According to r2SCAN, IrMnO4 [I4_1md] has a volumetric mass density of 8.66 g cm⁻³, an E_compound − E_competing phases of 18 meV/atom and an E_coh of 5.08 eV/atom.
According to HSE06, NdScP2O8 [I-4m2] (remark: 4f levels left out) has a theoretical band gap of 5.92 eV.
According to PBEsol with ACBN0's U's, CuRbO2 [Cmcm] has a mean Hubbard parameter U for the p states of the most electronegative anion (ACBN0) of 3.9 eV.
According to r2SCAN, GaPt2Mg2 [Immm] has a formation enthalpy of -0.84 eV/atom.
At the r2SCAN level, GaCu5P [P4/mmm] shows a formation enthalpy of -0.08 eV/atom.
According to HSE06, ScGd3O6 [Cmc2_1] has a theoretical minimum direct band gap of 5.22 eV and a theoretical energy gap including spin-orbit interaction of 5.20 eV.
At the r2SCAN level, ScHfSi2 [Amm2] shows a magnetization M of 0.00 μB/atom.
At the HSE06 level, Cu3PSe2S2 [C2] (temperature: 300) shows a highest principal lattice thermal conductivity at 300 K from the Peierls–Boltzmann equation with the HSE06 hybrid functional of 2.59 W m⁻¹ K⁻¹, an isotopically pure mean κL at 300 K (HSE06, BTE) of 2.25 W m⁻¹ K⁻¹, a proportion of heat-carrying phonon scattering due to 4-phonon interactions at 300 K (Peierls-Boltzmann equation, HSE06 hybrid functional) of 13.0 %, a phonon mean free path at 50% cumulative lattice thermal conductivity at 300 K (BTE, HSE06) of 61.0 nm, an aa component of the lattice thermal conductivity tensor at 300 K (phonon Boltzmann equation, DFT-HSE06) of 2.59 W m⁻¹ K⁻¹ and a κL along b at 300 K (BTE, HSE06) of 1.91 W m⁻¹ K⁻¹.
At the PBEsol level, Bi2MnSc6 [P-62m] shows a formation enthalpy of -0.45 eV/atom.
At the r2SCAN level, LiCaAlN2 [P21/c] shows a mean atomic volume of 11.4 Å^3/atom.
According to derived from displacements and Berry phases for the dielectric response (r²SCAN+U), VNbO4 [P2_1/c] has an average frequency of the IR-active modes of 162 1/cm.
At the r²SCAN+rVV10 level, wurtz-stannite CdAg2SiS4 shows a compression modulus of 64 GPa.
According to r2SCAN, GaY3N [Pm-3m] has a reflectance contrast between polarisations at 633 nm of 0 points, an average interband ε2 from 800 to 2500 nm of 5.1, an average C_abs/V of a small sphere in water (λ = 700–1350 nm) of 1.9 μm² per μm³ and an average C_abs/V of a small sphere in water (λ = 400–700 nm) of 15.9 μm² per μm³.
According to r2SCAN, AlV2C MAX phase [P6_3/mmc] has a lowest principal resistivity ρ_min at 300 K (phonon scattering only) of 13.79 μΩ cm.
At the r2SCAN level, the ZnPtCe (101) surface [Pnma] shows an E_surf of 1.10 J/m2.
According to r²SCAN+rVV10, AgCu2SbTe4 [I-42m] has a mean atomic volume of 29.0 Å^3/atom.